DFT results

| Formula | Symmetry | Case | Theory | Remark | Result |
|---|---|---|---|---|---|
| fergusonite YNbO4 | C2/c | Co substituting for Nb, 1 in 4 | r2SCAN+rVV10 | - | substitution energy 9.12 eV |
| Au2CaBaAs2 | P-3m1 | neutral interstitial Ba, 24-atom host supercell, chemical potentials taken from the elemental phases | GGA-PBEsol | doubtful: a label or description may not fit the structure that was computed | defect formation energy 2.45 eV |